amorphous In-Ga-Zn-O (In:Ga:Zn = 3:1:1), O atom (bonded to 1 In and 2 Ga; 3.90 Å from the defect) at an O vacancy (charge 0; the missing O was bonded to 2 In and 1 Zn; nearest metals In at 1.7 Å, Zn at 1.8 Å, In at 1.9 Å, In at 3.3 Å and Zn at 3.3 Å) / DFT-r2SCAN (remark: such values missed their lab check; a learned potential made the glass; it may ionize in a larger cell; includes a lasting rearrangement of the glass) / ¹⁷O quadrupolar coupling constant C_Q 3.38 MHz / EFG asymmetry parameter η 0.18
InGaZnO4 in the amorphous state, O atom (bonded to 2 In, 1 Ga and 1 Zn; 3.82 Å from the defect) at an O vacancy (charge 0; the missing O was bonded to 2 In, 1 Ga and 1 Zn; nearest metals In at 2.1 Å, Zn at 2.2 Å, In at 2.3 Å, Ga at 2.4 Å and Zn at 3.3 Å) / LAK on r2SCAN geometries (remark: such values missed their lab check; a learned potential made the glass) / ¹⁷O quadrupolar coupling constant C_Q 1.46 MHz
amorphous indium gallium oxide with an atomic In:Ga ratio of 3:1, O atom (bonded to 3 In; 3.16 Å from the defect) at an O vacancy (charge +2; the missing O was bonded to 4 In; nearest metals In at 2.3 Å, In at 2.3 Å, In at 2.5 Å, In at 3.0 Å and In at 3.2 Å) / HSE06 on r2SCAN geometries (remark: such values missed their lab check; a learned potential made the glass; includes a lasting rearrangement of the glass) / ¹⁷O quadrupolar coupling constant C_Q 5.92 MHz
amorphous In-Ga-Zn oxide (In:Ga:Zn = 2:2:1), O atom (bonded to 2 Ga and 1 Zn at 1.84 to 1.95 Å), defect-free, quenched sample 7 / HSE06 on r2SCAN geometries (remark: such values missed their lab check; a learned potential made the glass) / ¹⁷O quadrupolar coupling constant C_Q 6.18 MHz